When an O atom (bonded to N and Hf of the surface) of adsorbed atomic O on aminated monoclinic HfO2(001) with 3.8 × 10¹⁴ cm⁻² bridging NH2 and 3.8 × 10¹⁴ cm⁻² bridging OH (adsorbate coverage of 0.95 per nm²) is calculated with HSE06 ΔSCF on r2SCAN+rVV10 geometries (remark: its lab check passed, but had no case like this; the surface is metastable, as it has a lower form; at best metastable, as a reacted form is lower; a bond of the surface opens), the core-level O 1s binding energy (from the vacuum level of the adsorbate-free surface, calibrated to one measured line) is 535.71 eV and the core-level O 1s binding-energy shift (relative to the substrate's own line) is 1.02 eV.
When an O atom (bonded to 1 Si at 1.57 Å and 1 La at 2.24 Å with an angle of 120°; bonded to the added La; 3.5 Å into the amorphous SiO2 from the electrode's outer plane) at La on Si's site (3.9 Å into the amorphous SiO2 from the electrode's outer plane) in a stack of amorphous SiO2 between Mo(110) electrodes with 1.8 more O per nm² is calculated with r2SCAN ΔSCF (remark: atoms' shifts narrowly missed their lab check; one small model of the interface; the stack has a lower, rebuilt form; includes a wider rearrangement of the stack; atoms move off their sites; the oxide's binding energies are probably too high), the core-level O 1s binding energy (from the Fermi level, calibrated to one measured line) is 529.70 eV.
We ran PBEsol ΔSCF on r2SCAN+rVV10 geometries on a surface O atom (bonded to Ta, and to Ta of the adsorbate; 0.4 Å below the adsorbate-free surface's top heavy atom) beside the adsorbed product of the step O-Ta(NtBu)(NEt2)2* + H2O → O-Ta(NtBu)(NEt2)(OH)* + HNEt2 (earlier: Ta(NtBu)(NEt2)3 binds at O-H and loses NEt2 as HNEt2) on amorphous Ta2O5 with 4.7 OH per nm² (coverage 0.79 per nm²) (remark: its lab check passed, but had no case like this; one small patch, and a learned potential made the glass; the surface is metastable, as it has a lower form; the product may have lower forms) and found that its core-level O 1s binding energy (from the vacuum level of the adsorbate-free surface, calibrated to one measured line) is 536.04 eV and its core-level O 1s binding-energy shift (relative to the substrate's own line) is 0.70 eV.
We ran r2SCAN ΔSCF on r2SCAN+rVV10 geometries on an O atom (bonded to Mo) of intact adsorbed MoOCl4 on bare Rh(111) (coverage 1.01 per nm²) (remark: its lab check passed, but had no case like this; at best metastable, as a reacted form is lower; a charge-transfer final state, so the main line may lie higher) and found that its core-level O 1s binding energy (from the Fermi level, calibrated to one measured line) is 529.99 eV.
When a surface O atom (bonded to H and Zr, and to Ga of the adsorbate; 0.9 Å above the adsorbate-free surface's top heavy atom) beside intact adsorbed GaEt3 on OH-terminated m-ZrO2(-111) (4.5 bridging OH nm⁻²) (adsorbate coverage of 0.75 per nm²) is calculated with r2SCAN ΔSCF on r2SCAN+rVV10 geometries (remark: its lab check passed, but had no case like this; a bond of the surface opens), the core-level O 1s binding energy (from the vacuum level of the adsorbate-free surface, calibrated to one measured line) is 535.99 eV, the core-level O 1s binding-energy shift (relative to the substrate's own line) is 1.33 eV, the initial-state part of the O 1s shift (relative to the substrate's own line) is 0.26 eV and the final-state (screening) part of the O 1s shift (relative to the substrate's own line) is 1.07 eV.
We ran PBEsol ΔSCF on r2SCAN+rVV10 geometries on an O atom (in a molecule with no bond to the surface; bonded to C; accepting 2 H bonds from O) of intact adsorbed 2,2,6,6-tetramethyl-3,5-heptanedione (enol) on α-cristobalite SiO2(101) with 2.4 OSiMe3 and 2.4 OH per nm² (coverage 0.61 per nm²) (remark: its lab check passed, but had no case like this; one of several forms of this termination) and found that its core-level O 1s binding energy (from the vacuum level of the adsorbate-free surface, calibrated to one measured line) is 537.05 eV and its core-level O 1s binding-energy shift (relative to the substrate's own line) is -0.17 eV.
We ran r2SCAN ΔSCF on r2SCAN+rVV10 geometries on an O atom (bonded to H and C) of intact adsorbed acetic acid on clean Si(111) 2×2, adatom/rest-atom reconstructed (adsorbate coverage of 0.65 per nm²) (remark: the real surface's full reconstruction is left out; at best metastable, as a reacted form is lower; a bond of the surface opens) and found that its core-level O 1s binding energy (from the vacuum level of the adsorbate-free surface, calibrated to one measured line) is 537.69 eV.
We ran PBEsol ΔSCF on r2SCAN+rVV10 geometries on an O atom (in C2CoNO3; bonded to C; O-C 1.17 Å) of reacted Co(CO)3(NO) (split into C2CoNO3 (on Ir) and CO (on Ir)) on clean (111) surface of iridium (adsorbate coverage of 0.98 per nm²) (remark: its lab check passed, but had no case like this; other products may be lower) and found that its core-level O 1s binding energy (from the Fermi level, calibrated to one measured line) is 531.04 eV.
We ran r2SCAN ΔSCF on r2SCAN+rVV10 geometries on an O atom (bonded to C and Si, and to Ta of the surface; O-C 1.43 Å, O-Si 1.84 Å, O-surface Ta 2.21 Å; one of 2 alike) of intact adsorbed Si(OEt)4 on bare, distorted (100) surface of cubic TaN (adsorbate coverage of 0.65 per nm²) (remark: its lab check passed, but had no case like this; the thin slab distorts; the surface is metastable, as it has a lower form; the slab is probably too thin, so it may be 0.4 eV off; the hole is probably overscreened in this small cell) and found that its core-level O 1s binding energy (from the Fermi level, calibrated to one measured line) is 533.00 eV.
When an added O atom (bonded to 1 Al at 1.82 Å and 2 Hf at 2.00 to 2.13 Å; 1.8 Å into the amorphous HfO2 from the electrode's outer plane) at interstitial O (1.8 Å into the amorphous HfO2 from the electrode's outer plane) in a stack of amorphous HfO2 capacitor with Ti3AlC(001) electrodes is calculated with LAK ΔSCF on r2SCAN geometries (remark: atoms' shifts narrowly missed their lab check; one small model of the interface; the stack's own moments are left out; the oxide's binding energies are probably too high), the core-level O 1s binding energy (from the Fermi level, calibrated to one measured line) is 530.96 eV.
When an O atom (in C11H10Co2O5; bonded to C, and to W of the surface; one of 2 alike) of the adsorbed product of the step CCTBA → CO* + C11H10Co2O5* (CCTBA dissociates at its Co-C bond) on bare W(110) (coverage 0.88 per nm²) is calculated with r2SCAN ΔSCF on r2SCAN+rVV10 geometries (remark: its lab check passed, but had no case like this; the product may have lower forms), the core-level O 1s binding energy (from the Fermi level, calibrated to one measured line) is 530.77 eV.
When an O atom (in CH3AlClO3; bonded to H and O; accepting an H bond from O, donating an H bond to Cl) of the adsorbed product of the step O-AlMeCl* + O3 → O-AlCl(CH2-OOOH)* (earlier: AlMe2Cl monomer binds at O-H and loses Me as CH4) on hydroxylated α-Al2O3(0001) (15.3 bridging OH/nm²) (adsorbate coverage of 0.73 per nm²) is calculated with HSE06 ΔSCF on r2SCAN+rVV10 geometries (remark: its lab check passed, but had no case like this; the product may have lower forms; less sure, as electrons probably drifted into a level that the hole pulls down), the core-level O 1s binding energy (from the vacuum level of the adsorbate-free surface, calibrated to one measured line) is 537.34 eV and the core-level O 1s binding-energy shift (relative to the substrate's own line) is 3.18 eV.
When a surface O atom (bonded to 4 La; 0.9 Å below the adsorbate-free surface's top heavy atom) beside reacted HCl (split into Cl (on La) and H (on O)) on clean hexagonal La2O3(0001) (adsorbate coverage of 0.83 per nm²) is calculated with r2SCAN ΔSCF on r2SCAN+rVV10 geometries (remark: its lab check passed, but had no case like this; other products may be lower; a little less sure, as it converged slowly), the core-level O 1s binding energy (from the vacuum level of the adsorbate-free surface, calibrated to one measured line) is 533.01 eV.
When a surface O atom (bonded to Y, and to Ti of the adsorbate; 0.8 Å above the adsorbate-free surface's top heavy atom) beside the adsorbed product of the step O-H* + TiCl4 → O-TiCl3* + HCl on hydroxyl-terminated bixbyite Y2O3(111) with 3.1 bridging OH groups per square nanometer (adsorbate coverage of 0.52 per nm²) is calculated with HSE06 ΔSCF on r2SCAN+rVV10 geometries (remark: its lab check passed, but had no case like this; the product may have lower forms), the core-level O 1s binding energy (from the vacuum level of the adsorbate-free surface, calibrated to one measured line) is 533.78 eV and the core-level O 1s binding-energy shift (relative to the substrate's own line) is 0.97 eV.
We ran r2SCAN ΔSCF on r2SCAN+rVV10 geometries on a surface O atom (bonded to 2 Zn, and to Sn of the adsorbate; 0.2 Å above the adsorbate-free surface's top heavy atom) beside the adsorbed product of the step O-SnMe3* + H2O → O-SnMe2(OH)* + CH4 (earlier: SnMe4 binds at O-H and loses Me as CH4) on hydroxylated wurtzite ZnO(0001), with 5.6 bridging OH per nm² (coverage 0.92 per nm²) (remark: its lab check passed, but had no case like this; the slab has an unscreened polarization field; the slab's own field lowers the top's lines by roughly 0.2 eV against the substrate's; the product may have lower forms) and found that its core-level O 1s binding energy (from the vacuum level of the adsorbate-free surface, calibrated to one measured line) is 533.15 eV, its core-level O 1s binding-energy shift (relative to the substrate's own line) is -0.12 eV and its initial-state part of the O 1s shift (relative to the substrate's own line) is -0.21 eV.
We ran LAK ΔSCF on r2SCAN geometries on an added O atom (bonded to 1 Ta at 1.77 Å and 1 Al at 1.91 Å with an angle of 168°; 2.0 Å into the amorphous Al2O3 from the electrode's outer plane) at interstitial O (2.0 Å into the amorphous Al2O3 from the electrode's outer plane) in a stack of amorphous Al2O3 film with TaN(001) top and bottom electrodes and 4.8 × 10¹⁴ cm⁻² of extra oxygen (remark: atoms' shifts narrowly missed their lab check; one small model of the interface; the stack has a lower, rebuilt form; includes a wider rearrangement of the stack; atoms move off their sites; the oxide's binding energies are probably too high) and found that its core-level O 1s binding energy (from the Fermi level, calibrated to one measured line) is 530.45 eV.
When a surface O atom (bonded to H and Ga, and to Ga of the adsorbate; 0.3 Å below the adsorbate-free surface's top heavy atom; one of 2 alike) beside the adsorbed product of the step O-GaMe2* → O-Ga(CH2)* + CH4 (earlier: GaMe3 binds at O-H and loses Me as CH4) on hydroxylated β-Ga2O3(010) surface with 5.8 terminal and 5.8 bridging OH groups per nm² (adsorbate coverage of 0.73 per nm²) is calculated with HSE06 ΔSCF on r2SCAN+rVV10 geometries (remark: its lab check passed, but had no case like this; the product may have lower forms), the core-level O 1s binding energy (from the vacuum level of the adsorbate-free surface, calibrated to one measured line) is 537.74 eV and the core-level O 1s binding-energy shift (relative to the substrate's own line) is 1.99 eV.
We ran HSE06 ΔSCF on r2SCAN+rVV10 geometries on a surface O atom (bonded to H and In, and to Al of the adsorbate; 0.8 Å above the adsorbate-free surface's top heavy atom) beside the adsorbed product of the step O-H* + AlCl3 → O-AlCl2* + HCl on hydroxylated bixbyite In2O3(111), with 3.4 bridging OH per nm² (coverage 0.56 per nm²) (remark: its lab check passed, but had no case like this; the product may have lower forms) and found that its core-level O 1s binding energy (from the vacuum level of the adsorbate-free surface, calibrated to one measured line) is 536.62 eV and its core-level O 1s binding-energy shift (relative to the substrate's own line) is 2.80 eV.
When an O atom (bonded to 1 Al at 1.83 Å and 2 Hf at 2.02 to 2.19 Å; bonded to the added Al; 1.9 Å into the monoclinic HfO2(010) from the electrode's outer plane) at Al on Ti's site (in the electrode's outer plane) in a stack of monoclinic HfO2(010) between TiN(001) electrodes with 7.5 more O per nm² is calculated with r2SCAN ΔSCF (remark: atoms' shifts narrowly missed their lab check; one small model of the interface; the oxide's binding energies are probably too high), the core-level O 1s binding energy (from the Fermi level, calibrated to one measured line) is 530.15 eV.
We ran PBEsol ΔSCF on r2SCAN+rVV10 geometries on a surface O atom (bonded to Ru, and to Si of the adsorbate; 0.7 Å above the adsorbate-free surface's top heavy atom) beside intact adsorbed SiH2(NMe2)2 on Ru(0001), with a quarter layer of O in hcp hollows (2×2) (coverage 0.99 per nm²) (remark: its lab check passed, but had no case like this; at best metastable, as a reacted form is lower; a bond of the surface opens) and found that its core-level O 1s binding energy (from the Fermi level, calibrated to one measured line) is 529.49 eV.
We ran PBEsol ΔSCF on r2SCAN+rVV10 geometries on an O atom (in Cl2MoO; bonded to Mo, and to Si and Co of the surface) of reacted MoOCl4 (split into Cl2MoO (on Co and Si), Cl (on Si) and Cl (on Co and Si)) on bare CoSi2(111), ending in a Si-Co-Si trilayer (coverage 0.91 per nm²) (remark: its lab check passed, but had no case like this; other products may be lower) and found that its core-level O 1s binding energy (from the Fermi level, calibrated to one measured line) is 530.75 eV.
We ran r2SCAN ΔSCF on r2SCAN+rVV10 geometries on a surface O atom (bonded to Ga and In, and to Ta of the adsorbate; 0.4 Å below the adsorbate-free surface's top heavy atom) beside the adsorbed product of the step O-Ta(NtBu)(NEt2)2* + H2O → O-Ta(NtBu)(NEt2)(OH)* + HNEt2 (earlier: Ta(NtBu)(NEt2)3 binds at O-H and loses NEt2 as HNEt2) on OH-terminated amorphous InGaZnO4 (6.9 OH nm⁻²) (adsorbate coverage of 0.86 per nm²) (remark: its lab check passed, but had no case like this; one small patch, and a learned potential made the glass; the surface is metastable, as it has a lower form; the product may have lower forms) and found that its core-level O 1s binding energy (from the vacuum level of the adsorbate-free surface, calibrated to one measured line) is 535.11 eV, its core-level O 1s binding-energy shift (relative to the substrate's own line) is 0.56 eV, its initial-state part of the O 1s shift (relative to the substrate's own line) is 0.35 eV and its final-state (screening) part of the O 1s shift (relative to the substrate's own line) is 0.21 eV.
When a surface O atom (bonded to 3 Pt, and to Si of the adsorbate; 0.2 Å above the adsorbate-free surface's top heavy atom) beside reacted SiMe3Cl (split into C3H9Si (on O) and Cl (on Pt)) on Pt(111) surface with a 1/4 ML (2×2) oxygen overlayer in fcc hollow sites (adsorbate coverage of 0.94 per nm²) is calculated with RPBE ΔSCF on r2SCAN+rVV10 geometries (remark: its lab check passed, but had no case like this; other products may be lower), the core-level O 1s binding energy (from the Fermi level, calibrated to one measured line) is 530.41 eV.
When an O atom (bonded to 1 H at 0.98 Å, 1 Ti at 2.18 Å and 2 Zr at 2.32 to 2.50 Å; bonded to the added H; 2.0 Å into the amorphous ZrO2 from the electrode's outer plane) at interstitial H (2.0 Å into the amorphous ZrO2 from the electrode's outer plane) in a stack of amorphous ZrO2 film with TiN(001) top and bottom electrodes and 5.2 × 10¹⁴ cm⁻² of extra oxygen is calculated with PBEsol ΔSCF on r2SCAN geometries (remark: atoms' shifts narrowly missed their lab check; one small model of the interface; the oxide's binding energies are probably too high), the core-level O 1s binding energy (from the Fermi level, calibrated to one measured line) is 531.69 eV.